DFT results

At the r²SCAN+SOC level, the (001) surface of TaPt2Pd (space group Pmmn) (14.5 Å film) shows a vacuum work function of 5.14 eV.